DFT results

Task: estimate the r²SCAN result for TiNb6Mo3 (C2/m).
Answer: bulk modulus 193 GPa

Q: What does r²SCAN give for CaCu5-type ThFe5?
A: The bulk modulus is 129 GPa.

As measured, GaN (hexagonal, P63mc) has a bulk modulus of 188 GPa.
Q: What does r²SCAN give for cubic GaN?
A: The bulk modulus is 197 GPa.

Task: estimate the r2SCAN+rVV10 result for monoclinic Cd2Sn2Sb3N (No. 5).
Answer: bulk modulus 55 GPa

Task: estimate the r²SCAN result for tetragonal Nb8Rh23Al (No. 123).
Answer: bulk modulus 266 GPa

Task: estimate the r²SCAN result for YThPd2 (Pmc21).
Answer: bulk modulus 99 GPa

Task: estimate the r²SCAN result for tetragonal CaFe4Al8 (No. 139).
Answer: bulk modulus 101 GPa

Task: estimate the r²SCAN result for FePt8 (I4/mmm).
Answer: bulk modulus 261 GPa

Task: estimate the r2SCAN+D4 result for rhombohedral Ho2SiI2 (No. 166).
Answer: bulk modulus 25 GPa

Task: estimate the r2SCAN+rVV10 result for monoclinic Na2AuSb2 (No. 12).
Answer: bulk modulus 40 GPa

Q: What does r²SCAN give for monoclinic Cu2ZnSiTe2S2 (No. 5)?
A: The bulk modulus is 69 GPa.

Q: What does r²SCAN give for rhombohedral Fe53As (No. 155)?
A: The bulk modulus is 156 GPa.

Task: estimate the r²SCAN result for trigonal CaPdTeO6 (No. 163).
Answer: bulk modulus 113 GPa

Task: estimate the r2SCAN+D4 result for YSbSe3 (Pnma).
Answer: bulk modulus 38 GPa

Q: What does r2SCAN+rVV10 give for orthorhombic AgBiS2 (No. 62)?
A: The bulk modulus is 44 GPa.

Q: What does r²SCAN give for Zn2GaO2N (Cmc21)?
A: The bulk modulus is 160 GPa.